rhombohedral YbCuO2 (ytterbium copper oxide) [R-3m] was studied in r2SCAN+U, where its ρ_calc equals 7.59 g/cm^3.
triclinic ordered Cs2Te1.5S1.5 [P1] was studied in r²SCAN, where its ρ_calc equals 4.20 g/cm^3, its decomposition energy (negative if stable) equals 14 meV/atom and its E_coh per atom equals 2.82 eV per atom.
Within r2SCAN+rVV10, BaAu2S2 [I41/amd] (temperature: 300) is found to have a max. principal κL (300 K, BTE, r2SCAN) of 1.88 W/m·K, an average LTC at 300 K excluding isotope scattering, from r2SCAN Boltzmann transport calculations of 1.58 W/m·K, a four-phonon contribution to the total scattering rate of heat-carrying phonons at 300 K (BTE, r2SCAN) of 19.4 %, a cutoff MFP giving half of the total lattice thermal conductivity at 300 K by the BTE with the r2SCAN meta-GGA of 9.1 nm, a r2SCAN phonon thermal conductivity in the a direction at 300 K from Boltzmann transport theory of 1.88 W/m·K and a lattice contribution to the thermal conductivity along b at 300 K (Boltzmann transport, r2SCAN meta-GGA) of 1.88 W/m·K.
Within r2SCAN+U, monoclinic CaCo5O10 (calcium cobalt oxide) [Cc] is found to have a ΔEf of -1.31 eV per atom.
Within r2SCAN+rVV10, hexagonal zirconium mononitride [P63/mmc] is found to have a ρ_calc of 7.29 g/cm^3, a decomposition energy (negative if stable) of 58 meV/atom, an E_coh per atom of 7.37 eV per atom and a D(EF) of 0.25 per eV per atom. Experimentally, ZrN (Fm-3m) has a density of 7.29 g/cm³ and a cohesive energy of 335 kcal/mol.
Within r²SCAN, a (2-1-14)-oriented surface of trigonal Mg3As2I12 [P-3] is found to have an E_surf of 0.09 J/m².
The (010) surface of Te2Se [P2/c] was studied in r²SCAN, where its valence band maximum below the vacuum level equals 5.41 eV.
rhombohedral Mo8BS16Br3 [R32] was studied in r2SCAN+rVV10, where its bulk modulus equals 43 GPa.
hexagonal intermetallic Ba3Rh3Al2 [P-62m] was studied in vdW-DF3-opt2, where its cell volume per atom equals 27.2 Å³/atom.
Within Boltzmann equation in r2SCAN, with O's mass set to 64, orthorhombic CaTa2O4 (calcium tantalum oxide) [Pbcm] (temperature: 300, mass of: O, mass: 64.0) is found to have a directionally averaged κL at 300 K from the r2SCAN phonon BTE with one element's mass altered of 21.21 W/m·K, a largest eigenvalue of κ_lat (r2SCAN, phonon BTE, T = 300 K, one element's mass altered) of 28.95 W/m·K, a lowest directional κL at 300 K (r2SCAN, phonon BTE, mass of one element altered) of 6.24 W/m·K, a ratio of κph along the most conductive direction to that along the least conductive at 300 K with one element assigned a different mass (Boltzmann transport, r²SCAN meta-GGA) of 4.64, a r2SCAN BTE isotope-pure κph at T = 300 K, averaged over directions, with one element assigned a different mass of 21.52 W/m·K and a mean fractional linewidth ⟨Γ/ω⟩ at T = 300 K from the phonon BTE (r2SCAN, one element assigned a different mass) of 0.39 %.
Within Boltzmann equation in the hybrid HSE06, orthorhombic CuInSeS [I212121] is found to have a relative coherence contribution to the lattice thermal conductivity at 300 K (HSE06) of 2.00 %, a HSE06 Boltzmann-transport lattice thermal conductivity anisotropy (highest/lowest direction) at 300 K of 1.06, a lowest directional lattice thermal conductivity at 300 K from the Boltzmann transport equation with HSE06 of 5.46 W/m·K, a mode-averaged phonon linewidth normalized by frequency at 300 K with the HSE06 hybrid functional of 2.9 % and a HSE06-BTE ⟨κl⟩ at 300 K of 5.59 W/m·K.
Within the RPA on formation and cohesion (on r2SCAN's orbitals), hexagonal intermetallic LiCu2Sn [P63/mmc] is found to have a RPA cohesive energy of 3.06 eV per atom.
monoclinic yttrium oxyorthogermanate [C2/m] (temperature: 300, mass of: Ge, mass: 195.0) was studied in Boltzmann equation in PET-MAD, on a structure that the potential relaxed and DFT didn't, with Ge's mass set to 195, where its coherence fraction κC/κL at 300 K (MLIP, BTE, one element's mass changed) equals 3.87 %, its four-phonon scattering fraction for heat-carrying phonons at 300 K (BTE, MLIP, one element's mass changed) equals 3.3 %, its phonon mean free path at 50% cumulative lattice thermal conductivity at 300 K (BTE, machine-learning potential, one element's mass changed) equals 75.6 nm, its κ_lat(300 K) along the a axis from the BTE with MLIP force constants and mass substitution on one element equals 7.55 W/m·K, its κL along b at 300 K (BTE, MLIP, one element's mass modified) equals 13.72 W/m·K and its lattice thermal conductivity along the c axis at 300 K (BTE, machine-learning potential) with the atomic mass of one element changed equals 10.97 W/m·K.
Within r2SCAN+rVV10, rhombohedral Ni2Zr3S6 (nickel zirconium sulfide) [R3c] is found to have a ρ_calc of 4.83 g/cm^3, a decomposition energy (negative if stable) of 6 meV/atom and an E_coh per atom of 5.72 eV per atom.
monoclinic Ac2CrO6 (actinium chromium oxide) [C2/c] was studied in r2SCAN+U, where its modulus of rigidity (G) equals 35 GPa and its Young's modulus E equals 95 GPa.
Tm2W3O12 [Pba2] was studied in PBEsol, on the structure from r2SCANh, of the electrons alone, at long wavelengths, where its PBEsol refractive index equals 1.823 and its PBEsol-calculated refractive-index anisotropy Δn equals 0.048.
Within r²SCAN, rhombohedral lithium monoboride [R-3m] (spin-orbit: if heavy) is found to have an Allen–Dynes logarithmic average frequency of 28.0 meV, a London magnetic penetration depth of the defect-free crystal (r2SCAN plus any SOC correction) of 58 nm, a coherence length ξ of the defect-free superconductor from r2SCAN, with any correction for spin-orbit interaction of 83 nm, a relative spread of the superconducting gap over the Fermi surface (r2SCAN, with any SOC correction) of 200 % and a λ⟨ω²⟩ (r2SCAN, with any SOC correction) of 2415 meV².
MgCdGeO4 [Pnma] was studied in HSE06, where its net magnetic moment μ equals 0.00 μB/atom.
Within r2SCAN+rVV10, rhombohedral TiTa3Te3I5 [R3m] is found to have a ΔEf of -0.56 eV per atom.
Within r²SCAN, Y3C2 [P-3m1] is found to have a cell volume per atom of 21.3 Å³/atom.
Within a photodiode's simulation (drift-diffusion, with G0W0's gap and AMSET on r2SCAN's bands), zinc-blende cadmium(II) selenide (wavelength: 630, thickness: 500, diameter: 5, bias: 0, gap: G0W0, bands: semilocal) is found to have a photodetector bandwidth of 30.87 GHz, a quantum efficiency at a wavelength of 630 nm of 92 %, a η × f_3dB of 28.30 GHz and a saturation current density J_sat of 4437.4 A/cm².
Within HSE06+D3, cubic iridium monoboride [F-43m] is found to have a high-frequency dielectric constant of 41.35, a lowest zone-center optical phonon frequency of 651 cm-1 and a maximum phonon frequency ω_max at Γ (with NAC) of 691 cm-1.
tetragonal intermetallic BaIr2Sn2 [P4/nmm] was studied in SCAN, where its cell volume per atom equals 22.7 Å³/atom.
cubic K6Cd3V4S16 (potassium cadmium vanadium sulfide) [I-43d] was studied in r²SCAN, where its modulus of rigidity (G) equals 11 GPa and its Young's modulus E equals 29 GPa.